Simulation summary

r2SCAN+rVV10+SOC run on YAuBi2 (P4/mmm), lead dopant on a bismuth site (Pb_{Bi}), substitution level 1/16 (remark: doubtful: the cells may differ in a second way, such as a distortion that only some of them made, so their differences needn't come from the stated change) finished: substitution energy = -0.14 eV
r2SCAN+D3(BJ) run on KLa2TaO6 (R3), barium dopant on a potassium site (Ba_{K}), substitution level 1/4 finished: substitution energy = -0.63 eV
BEEF-vdW run on Ca2Au4Ga3Sn (C222), Zn substituting for Au (site 3 of 3), 1 in 12 (remark: doubtful: it includes the strain energy of another functional's geometry) finished: substitution energy = 0.53 eV
HSE run on Zr4NbAu3 (P4/mmm), tungsten dopant on a niobium site (W_{Nb}), substitution level 1/4 finished: substitution energy = 0.18 eV
r2SCAN+SOC run on MgZr5In6 (P-1), hafnium dopant on a zirconium site (Hf_{Zr}) (next to 8 In, 1 Mg and 3 Zr), substitution level 1/10 (remark: doubtful: it includes the strain energy of another functional's geometry) finished: substitution energy = 0.40 eV
PET-OMat-S (machine-learned potential) run on L12 TiRh3, iron dopant on a titanium site (Fe_{Ti}), substitution level 1/8 finished: substitution energy = 2.66 eV
HSE run on delta′-dititanium nitride, molybdenum dopant on a titanium site (Mo_{Ti}), substitution level 1/20 finished: substitution energy = 1.57 eV
HSE run on La4Au3Ag (Pm), zinc dopant on a silver site (Zn_{Ag}), substitution level 1/4 finished: substitution energy = 0.08 eV
r2SCAN+D4 run on ordered Cd0.625Hg0.375Se0.25Te0.75 (Pmm2), bromine dopant on a tellurium site (Br_{Te}) (site 2 of 4), substitution level 1/12 (remark: doubtful: it includes the strain energy of another functional's geometry) finished: substitution energy = -0.11 eV
N12 run on Pd3Ni (C2/m), platinum dopant on a palladium site (Pt_{Pd}) (site 1 of 3), substitution level 1/24 (remark: doubtful: it includes the strain energy of another functional's geometry) finished: substitution energy = -0.18 eV
optPBE-vdW run on Sc4Ni2ZnGa (R-3m), Li substituting for Ni, 1 in 8 (remark: doubtful: it includes the strain energy of another functional's geometry) finished: substitution energy = 0.91 eV
r²SCAN run on NiCu2Al (P4/mmm), germanium dopant on an aluminum site (Ge_{Al}), substitution level 1/8 finished: substitution energy = 0.96 eV
optB88-vdW run on B4P2AsSb (P-4m2), S substituting for As, 1 in 8 (remark: doubtful: it includes the strain energy of another functional's geometry) finished: substitution energy = 0.72 eV
GGA-PBEsol run on AgZnPS4 (I-4), Ge substituting for P, 1 in 5 finished: substitution energy = 0.66 eV
r2SCAN+rVV10 run on L12 Ni3In, zirconium dopant on a nickel site (Zr_{Ni}), substitution level 1/24 (remark: doubtful: it includes the strain energy of another functional's geometry) finished: substitution energy = -0.28 eV
r²SCAN run on Ga5AlPSb5 (P1), selenium dopant on an antimony site (Se_{Sb}) (site 5 of 5), substitution level 1/10 (remark: doubtful) finished: substitution energy = -0.35 eV
HSE run on NbNiB (P-62m), Fe substituting for Ni, 1 in 9 (remark: doubtful: it includes the strain energy of another functional's geometry) finished: substitution energy = 0.28 eV
r²SCAN run on K2CuNiF6 (I4/mmm), barium dopant on a potassium site (Ba_{K}), substitution level 1/6 (remark: doubtful: the cells may be in different spin or electronic states, so their differences needn't come from the stated change) finished: substitution energy = -2.62 eV
r²SCAN run on Hf2ZrRhAu2Al3 (Amm2), scandium dopant on a zirconium site (Sc_{Zr}), substitution level 1/4 finished: substitution energy = -0.12 eV
GGA-PBEsol run on niobium monoxide (NbO) (Pm-3m), copper dopant on a niobium site (Cu_{Nb}), substitution level 1/12 finished: substitution energy = 2.65 eV
GGA-PBEsol run on Hf3NbCN2 (I4mm), W substituting for Hf (4-fold site), 1 in 15 finished: substitution energy = 1.61 eV
HSE run on TeSeO4 (Cc), titanium dopant on a selenium site (Ti_{Se}), substitution level 1/4 finished: substitution energy = -7.09 eV
PET-MAD-S 1.6 (machine-learned potential) run on YSc2Al (P4/mmm), hafnium dopant on an yttrium site (Hf_{Y}), substitution level 1/8 finished: substitution energy = 0.14 eV
GGA-PBEsol run on SrAl2Se4 (Cccm), germanium dopant on an aluminum site (Ge_{Al}), substitution level 1/16 finished: substitution energy = 2.32 eV